Calculated properties

Compound; Case; Method; Remark; κph (T = 300 K, n_def = 1 × 10¹⁷ cm⁻³) [W/mK]; Lattice component of the thermal conductivity at 300 K with 1 × 10¹⁸ defects per cm³ [W/mK]; Lattice thermal conductivity at 300 K for a defect concentration of 1 × 10¹⁹ cm⁻³ [W/mK]; Phononic thermal conductivity at 300 K with 1 × 10²⁰ defects per cubic centimeter [W/mK]
4H-silicon carbide; substitutional Ge on the C site, 4H polytype, hexagonal carbon site, q = +2, 2 unpaired spins, without phonon-carrier scattering, orientation-averaged; r2SCAN + T-matrix and Boltzmann transport; "this method missed its lab check on dopants that give free carriers; the defect's scattering is probably a little low; leaves out scattering by the defect's spin or reorientation; rough, as its electronic state depends on the k-points; the force constants are rough; sensitive to a small gap between the defect's levels"; 423; 390; 281; 133